Computed values

compound & system & theory & remark & ΔE_ads (negative for stable adsorption) [eV] \\
\hline
RuCl2(CO)3* on Al-terminated RuAl(100) precovered by C2H5* at 3.7 nm⁻² & cell cross-section 1.07 nm^2 & RPBE//rev-vdW-DF2 & the same calculation in rev-vdW-DF2 missed its lab check on clean surfaces; the layer rearranges into a higher form than its reference, and a lower one may exist & -1.26 \\